We ran GGA-PBEsol on BaSrHfTiO6 (space group Pmmm) and found that its mh* (harmonic average over directions) is 1.223 m_0.